SnCuPF [P4/mmm]
functional: DFT (PBE)
compression modulus: 66 GPa

Zn<sub>5</sub>Cd<sub>3</sub>S<sub>5</sub>Se<sub>3</sub> [No. 8]
functional: Stillinger-Weber (force field)
compression modulus: 72 GPa

Al<sub>2</sub>Mg<sub>3</sub>O<sub>6</sub> [No. 160]
functional: DFT (PBEsol)
compression modulus: 161 GPa

MoW<sub>2</sub>NbS<sub>8</sub> [No. 25]
functional: GFN1-xTB (tight binding)
compression modulus: 56 GPa